Computed values

| compound | symmetry | case | functional | minimum Ar-Ta distance [Å] | minimum Ar-N distance [Å] | distance from Ar to the nearest ideal Ta lattice site [Å] | jump length λ of the argon atom [Å] |
|---|---|---|---|---|---|---|---|
| ditantalum nitride (Ta2N) | P-31m, trigonal | Ar diffusing interstitially, highest TS for 2D diffusion in the (001) plane, Ar coordination: 6 Ta + 4 N | r2SCAN meta-GGA | 2.39 | 2.58 | 1.98 | 1.51 |